DFT results

Task: estimate the DFT (r2SCAN) result for the (110) surface of Sr4Mg3Ag (P4/mmm) (11.4 Å film).
Answer: surface energy 0.53 J m-2

Q: What does DFT (r2SCAN) give for the Al₅Cu₄Co (100) surface (C2/m) (20.0 Å thick film)?
A: The WF is 4.15 eV.

Task: estimate the TM result for Rh substituting for Sn in Cu2ZnSnS4 (I-4) (1 in 4) (remark: doubtful: it includes the strain energy of another functional's geometry).
Answer: substitution energy 1.59 eV

Q: What does DFT (r2SCAN) give for Cl(S) (site 3 of 4) in AgS₂ (Cc) (1 in every 32 substituted)?
A: The total magnetization of the cell is 1 μ_B and the maximum spin magnetic moment on a single atom is 0.249 μ_B.

Q: What does r2SCAN+D3(BJ) give for an atomically thin sheet of SnSr₂I₆ (C2/m) (2 layers thick)?
A: The m_h* (harmonic average over directions) is 1.170 m_0.

Task: estimate the BEEF-vdW result for V(Co)× in AgCoRu₆ (P4/mmm) (32 atoms per supercell).
Answer: near-Fermi-level density of states (DOS, window half-width ≈ 0.4 eV) 1.500 states/eV per atom

Task: estimate the DFT (PBEsol) result for As(Sb)× (site 1 of 4) in GaIn₅As₂Sb₄ (Pm) (24 atoms per supercell).
Answer: mean outward NN displacement Δr around the defect -0.162 angstrom and largest atomic shift in the host crystal 0.214 angstrom

Q: What does DFT (PBEsol) give for LaNiGa (P63/mmc) (remark: without LO-TO splitting)?
A: The highest Γ-point phonon frequency is 205 cm⁻¹.

Task: estimate the DFT (r2SCAN) result for the AlCuMg₂ (110) surface (P4mm) (8.5 Å thick film).
Answer: average nearest-neighbor distance ⟨d_NN⟩ 2.649 angstrom, distance between the top and bottom atomic planes of the slab 6.747 angstrom and minimum interatomic distance 2.443 angstrom

Task: estimate the hybrid DFT (HSE06) result for the Ni₅Pt₄ (110) surface (C2/m) (6.7 Å thick film).
Answer: near-Fermi-level density of states (DOS, window half-width ≈ 0.2 eV) 0.283 states/eV per atom, spin polarisation in the vicinity of the Fermi level -23.27 % and maximum spin magnetic moment on a single atom 1.382 μ_B

Q: What does DFT (r2SCAN) give for Xeᵢ× in GaEu₃O₆ (Cmc2₁) (supercell size: 40 atoms, reference: pure elements) (remark: doubtful: it includes the strain energy of another functional's geometry)?
A: The energy of formation is 9.29 eV.

Task: estimate the rVV10 result for Se(O) (site 1 of 3) in thortveitite-type calcium pyroarsenate (1 in every 21 substituted) (remark: doubtful: the cell's symmetry or starting geometry may have kept it from a lower structure).
Answer: theoretical largest spacing between adjacent energy levels near the Fermi level 1.790 eV and theoretical energy gap between occupied and unoccupied states 1.790 eV

Task: estimate the hybrid DFT (HSE06) result for the Sn₂NiAuPd (112̄0) surface (P3m1) (8.7 Å thick film) (remark: doubtful: it includes the strain energy of another functional's geometry).
Answer: surface energy 0.94 J m-2

Q: What does hybrid DFT (HSE06) give for NaAlPo2 (I4/mcm)?
A: The theoretical E_gap is 1.35 eV.

Q: What does DFT (r2SCAN) give for a neutral O interstitial in GdSiO (C2/m) (24-atom cell)?
A: The total magnetization of the cell is 0.000 μ_B and the maximum spin magnetic moment on a single atom is 6.913 μ_B.

Q: What does r2SCAN+SOC give for As(Nb) in L12 Ru₃Nb (1 in every 8 substituted) (remark: doubtful)?
A: The substitution energy is 1.69 eV.

Q: What does LAK give for an atomically thin sheet of Tl₂O₂ClBr (Pmm2) (2 layers thick) (remark: doubtful)?
A: The E_vac − E_VBM is 7.83 eV.

Q: What does hybrid DFT (HSE06) give for the Pd₃Zr (100) surface (I4/mmm) (5.9 Å thick film)?
A: The theoretical E_gap is 0.00 eV.

Task: estimate the DFT (PBEsol) result for CdZn₂HgS₄ (Pm) (remark: doubtful).
Answer: average high-frequency dielectric constant 7.428 and orientationally averaged refractive index in the long-wavelength limit 2.725

Q: What does hybrid DFT (HSE06) give for Mg2Ag3In (P-3m1) (remark: doubtful: it includes the strain energy of another functional's geometry)?
A: The E_f is -0.20 eV atom⁻¹.

Task: estimate the MS-B86bl result for Al(Fe) in AuPd₂Fe (P4/mmm) (1 in every 8 substituted).
Answer: near-Fermi-level density of states (DOS, window half-width ≈ 0.4 eV) 0.589 states/eV per atom, spin polarisation in the vicinity of the Fermi level -50.82 %, total magnetization of the cell 26.33 μ_B and maximum spin magnetic moment on a single atom 3.267 μ_B

Task: estimate the BLYP result for the La₅BaSb₆ (010) surface (C2/m) (20.8 Å thick film) (remark: doubtful: it includes the strain energy of another functional's geometry).
Answer: surface energy 0.72 J m-2

Task: estimate the DFT (r2SCAN) result for the Pd₅Pt₂ (001) surface (C2/m) (18.2 Å thick film).
Answer: surface energy 1.83 J m-2

Q: What does r2SCAN+rVV10 give for CaTlTeI (R3m)?
A: The m_e* is 0.96 m_0.

Q: What does DFT (r2SCAN) give for NbTa₂ (P3̄m1)?
A: The reflectivity R(λ = 589 nm) is 47.12 %, the extinction coefficient at 589 nm is 2.550, the refractive index n (λ = 193 nm) is 1.151 and the extinction coefficient at 193 nm is 3.076.

Q: What does r2SCAN+SOC give for Pdᵢ× in Pd₄Sr₃Sb₄ (Immm) (supercell size: 33 atoms, reference: pure elements) (remark: doubtful: it includes the strain energy of another functional's geometry)?
A: The energy of formation is 0.06 eV.

Q: What does PET-OMat-S (machine-learned potential) give for MnSiGe (Fmm2)?
A: The average volume per atom is 12.9 Å³/atom.

Q: What does GFN1-xTB (tight binding) give for Ga(Si) (site 1 of 8) in GeSi₈C (R3m) (1 in every 32 substituted)?
A: The near-Fermi-level density of states (DOS, window half-width ≈ 0.4 eV) is 0.151 states/eV per atom.

Task: estimate the hybrid DFT (HSE06) result for SnInAu₄Sb₂ (I4/mmm).
Answer: theoretical E_gap 0.00 eV

Q: What does DFT (PBEsol) give for the CrK₂FrO₄ (100) surface (I4̄2m) (12.7 Å thick film)?
A: The surface energy is 0.31 J m-2.

Q: What does PET-OMat-S (machine-learned potential) give for V(Cs)× in InMgCsAs₂ (C2/m) (supercell size: 30 atoms, reference: pure elements)?
A: The energy of formation is 1.92 eV.

Q: What does B3LYP give for P(As) (next to 4 Ga) in GaInAsSb (P4̄m2) (1 in every 8 substituted)?
A: The theoretical largest spacing between adjacent energy levels near the Fermi level is 0.462 eV and the theoretical energy gap between occupied and unoccupied states is 0.462 eV.